monoclinic YAgS₂ (space group P2/m, #10) by HSE06 -> shortest distance between two atoms 2.490 Å
monoclinic Cd₄ZnTe₅ (space group Cm, #8) by HSE06 -> shortest distance between two atoms 2.670 Å